lanthanum copper oxysulfide (No. 129); DFT-PBEsol (remark: without LO-TO splitting); highest Γ-point phonon frequency: 464 1/cm